Crystal  Case  Method  net spin magnetic moment per cell [μB]  Largest atomic spin magnetic moment [μB]
wurtz-stannite Cu2CdSiS4  point defect Co_{Si}, site fraction 1/4  r2SCAN  3  2.273